Computed values

Compound & Case & Theory & Shortest Mo–Mo bond length [angstrom] & d_max(Mo–Mo) [angstrom] & Bond length between surface Mo and adsorbate Ti [angstrom] \\
\hline
pristine Mo(110) & surface Mo atom (bonded to 10 Mo, and to Ti of the adsorbate; 0.1 Å below the adsorbate-free surface's top heavy atom) beside intact adsorbed TiF4, adsorption density 0.89 nm⁻² & r²SCAN+rVV10 & 2.63 & 3.24 & 2.65 \\